{"compound": "a-InGaZnO4 model prepared by cooling at 3 K/ps", "system": "Ga atom (bonded to 5 O; 3.74 Å from the defect) at interstitial H (charge -1; as H on metal; nearest metals Ga at 1.6 Å, In at 2.1 Å, Zn at 2.6 Å, Zn at 3.2 Å and Zn at 3.3 Å)", "method": "HSE06 on r²SCAN geometries", "remark": "such values missed their lab check; a learned potential made the glass; usually not the lowest form at this charge; includes a lasting rearrangement of the glass", "quadrupole coupling C_Q of ⁷¹Ga [MHz]": 23.4}
{"compound": "indium gallium oxide (amorphous, 1 In per 1 Ga)", "system": "O atom (bonded to 2 In and 1 Ga at 1.83 to 2.20 Å), quenched sample no. 2, free of defects", "method": "r²SCAN with semicore states", "remark": "such values missed their lab check; a learned potential made the glass", "quadrupole coupling C_Q of ¹⁷O [MHz]": 4.74}
{"compound": "the gas-phase dissociative ionization e⁻ + WCl2(OH) → WCl(OH)⁺ + Cl + 2 e⁻", "method": "B2GP-PLYP-D3(BJ)//ωB97X-D3(BJ)", "remark": "not checked against measurements", "thermochemical threshold energy at 0 K [eV]": 11.74}
{"compound": "gas-phase dissociative ionization e⁻ + Ni(MeCp)F → Ni(MeCp)⁺ + F + 2 e⁻", "method": "r²SCAN-D4//ωB97X-D3(BJ)", "remark": "not checked against measurements; a ground state's spin is unsure", "thermochemical threshold energy at 0 K [eV]": 11.97}